{"compound": "the reaction Ti(N(CH3)2)3(Cp)* → Ti(N(CH3)2)2(Cp)* + N(CH3)2* on Si/Ti-terminated C54-TiSi2(131) (axes a < b < c)", "method": "rev-vdW-DF2", "breaking Ti-N bond distance at the TS [Å]": 3.35, "transition-state imaginary-mode wavenumber with immobile slab atoms, sign dropped [cm⁻¹]": 55, "Bader charge on the adsorbate in the transition state (net) [e]": -0.44, "zero-point energy correction to the forward activation energy [eV]": -0.09}
{"compound": "the reaction Ti(N(CH3)2)Cl2* → TiCl2* + N(CH3)2* on Si/Ti-terminated Ti5Si3(0001)", "method": "rev-vdW-DF2", "remark": "the program warned about an electronic state", "breaking Ti-N bond distance at the TS [Å]": 3.43, "transition-state imaginary-mode wavenumber with immobile slab atoms, sign dropped [cm⁻¹]": 30, "Bader charge on the adsorbate in the transition state (net) [e]": -0.64, "zero-point energy correction to the forward activation energy [eV]": -0.03}